Simulation summary

| Compound | Space group | Case | Functional | WF [eV] |
|---|---|---|---|---|
| Sr8Ga7(100) surface | P213 | - | r2SCAN | 2.4 |
| W4B3(111) surface | C2/m | - | r2SCAN | 5.0 |
| Ni5GeSi | P4/mmm | (113) surface, no spin | r2SCAN | 4.8 |
| Sc3AlN(110) surface | Pm-3m | - | r2SCAN | 2.7 |
| Sc3ZnN(11-20) surface | R-3c | - | r2SCAN | 2.5 |
| Ti4Mo2Si5(101) surface | Ibam | - | r2SCAN | 4.0 |
| Sc3BC3(110) surface | P4/mmm | - | r2SCAN | 3.8 |
| ZrIn(101) surface | P4/mmm | - | r2SCAN+rVV10 | 4.2 |